Calculated properties

PBEsol+DMFT predicts that trigonal titanium tin platinum selenide (TiSnPtSe6) (space group P3m1) has a maximum PM-phase persistent d-shell moment of 0.064 μ_B and a largest instantaneous d-electron local moment of 1.450 μ_B.
rVV10 predicts that rhombohedral Cd3GeI8 (space group R-3m) (+1% biaxial strain in the (0001) plane) has a lowest zone-center optical phonon frequency (negative if imaginary) of 32.98 1/cm.
DFT-HSE06 predicts that cubic lithium titanium rhodium germanide (LiTiRhGe) (space group F-43m) has a calculated E_g (direct) of 2.281 eV.
DFT-r2SCAN predicts that K3In2I5 (space group C2/m) has an average high-frequency dielectric constant of 3.857 and a zero-frequency electronic refractive index (directional average) of 1.964.